Formula & Symmetry & System & Functional & m_loc(Na), q = -2, PAW-sphere projection [μ_B] \\
\hline
Si₂CN₄ (silicon carbodiimide nitride) & Aea2 & Na dopant on a Si site (NaSi) & r2SCAN meta-GGA & 0.00 \\